Calculations on tetragonal Co1 Cu1 La1 P2 (No. 119) with PET-OMat-S (machine-learned potential) yield a heat of formation of -0.82 eV atom⁻¹.